DFT results

formula & symmetry & system & method & remark & result \\
\hline
Mo6C5 & C2/m & -0.8% biaxial strain in the (001) plane & LAK & - & N(E) within ~0.4 eV of E$_{F}$ 0.581 states/eV per atom; strain energy 1.387 meV/atom; average of the two in-plane principal stresses (tension taken as positive) -2.501 GPa \\
ordered Sc$_{0.5}$In$_{0.5}$N & No. 166 & (11$\bar{2}$0) biaxial strain, ε = +3% & DFT-PBE & without LO-TO splitting & highest optical phonon frequency at Γ 532 cm⁻¹ \\
NbBiK$_{2}$O$_{6}$ & No. 123 & - & DFT-PBEsol & - & density 5.794 g/cm^3; average nearest-neighbour interatomic distance 2.176 Å; cell length a 4.087 Å; cell length c 8.169 Å; average nearest-neighbor distance at the 6-coordinate Bi site 2.074 Å \\
WTaC$_{2}$ & No. 25 & - & rSCAN & - & N(E) within ~0.2 eV of E$_{F}$ 0.598 states/eV per atom; mean Fermi velocity ⟨v$_{F}$⟩ 3.749 10⁵ m/s \\
Al$_{3}$Ag & No. 123 & - & DFT-PBEsol & - & average volume per atom 16 A^3/atom \\
antifluorite Mg2Sn & Fm-3m & - & DFT-PBEsol & - & lowest optical-branch frequency at the BZ center (negative for an imaginary mode) 190.5 cm⁻¹ \\
Ti$_{2}$Mo$_{2}$CN$_{3}$ & No. 156 & - & DFT-PBE & - & average volume per atom 10 A^3/atom \\
SnMo$_{3}$S$_{8}$ & No. 25 & - & PBE+D3(BJ) & - & formation energy per atom -0.7 eV/atom \\